Computed values

Within rev-vdW-DF2, carbon tetrabromide phase II (at 8 GPa) is found to have a lowest optical phonon at the zone centre (negative if imaginary) of 31.93 cm⁻¹.